Calculated properties

crystal & symmetry & system & functional & remark & calculated band gap E$_{g}$ [eV] \\
\hline
In$_{6}$SSe$_{3}$Te$_{2}$ & Cm & - & HSE06@PBE & - & 1.01 \\
Si3C2 & Imm2 & at 5 GPa & GFN1-xTB (tight binding) & - & 0.00 \\
SSeZn$_{2}$ & P3m1 & +0.75% (0001) biaxial strain & RPBE & - & 1.40 \\
Bi$_{2}$S$_{3}$Sb$_{2}$Te$_{3}$ & Cm & +1.5% strain applied along the [010] axis & PBE+D3(BJ) & doubtful: the gap is so narrow that the bands may be crossed or inverted & 0.08 \\
As$_{2}$Ba$_{2}$O$_{2}$Zn$_{3}$ & I4/mmm & - & DFT (PBE) & - & 0.27 \\
Co3Ge2 & P-6m2 & +1.5% uniaxial strain along [0001] & DFT-LDA & - & 0.00 \\
cubic perovskite AlO$_{3}$Y & Pm$\bar{3}$m & - & DFT (PBE) & - & 2.89 \\
AsNa$_{3}$S$_{4}$ & P$\bar{4}$3m & - & HSE06@PBE & - & 3.89 \\